Task: estimate the r²SCAN result for Zr3Re2 (I4/mmm).
Answer: volume 19 Å³/atom

When ZnIn2S4 (phase not stated) is measured, the electronic permittivity is 6 (in the basal plane, 300 K, uniaxial (non-spinel) modification, infrared).
Q: What does r2SCAN+rVV10 with independent particles and r2SCAN+rVV10's gap give for 3R-zinc indium sulfide?
A: The electronic permittivity by independent particles is 7.28 and the spread of the onset of absorption between polarisations is 0.58 eV.

Q: What does r2SCAN+rVV10 with independent particles and HSE06's gap give for silicon diselenide (SiSe$_2$) (I$\bar{4}$2d) (gap: HSE06, wavelength: 589, thickness: 500)?
A: The electronic permittivity by independent particles is 6.24.

Q: What does r²SCAN give for BiMoO$_6$Y (Pca2$_1$)?
A: The density is 6.57 g/cm³ and the cohesive energy is 5.69 eV/atom.